Simulation summary

[HSE] CaO6RuSrY (#7): calculated least direct gap = 2.83 eV
[r²SCAN] CaRhSn2 (Cmcm): magnetic moment = 0.00 μB/atom
[r2SCAN+rVV10] AgAs3Sn2 (#9): density = 5.77 g/cm³, energy above competing phases = 39 meV/atom, cohesive energy = 3.24 eV/atom, states at Fermi level = 0.02 per eV per atom
[r2SCAN, at 300 K with vibrations] KO8Ta3 (#14): volume at 300 K with vibrations by r2SCAN = 13.15 Å³ per atom
[r²SCAN] (01-1)-oriented CuGaS5Zn3 surface (#1): surface energy = 0.42 J/m2
[r²SCAN] (112)-oriented CdPPd5 surface (#123): surface energy = 1.33 J/m2
[r2SCANh] As3GaO6 (#36): calculated least direct gap = 4.58 eV, calculated band gap with spin-orbit coupling = 4.33 eV, density = 4.18 g/cm³, energy above competing phases = 206 meV/atom
[r2SCAN+rVV10] (321)-oriented GaIn3Te4 surface (#121): surface energy = 0.35 J/m2